DFT results

beryllium bromide (Pca2_1) | G0W0 from r2SCAN (with r2SCAN's spin-orbit coupling added) | theoretical least direct gap by G0W0 with spin-orbit coupling 7.26 eV | theoretical excess of the least direct gap over the band gap by G0W0 with spin-orbit coupling 0.00 eV
Mg2PtAu (Fm-3m) | the RPA on formation and cohesion (on r2SCAN's orbitals) | formation energy by the RPA -0.69 eV per atom | cohesive energy by the RPA 3.59 eV per atom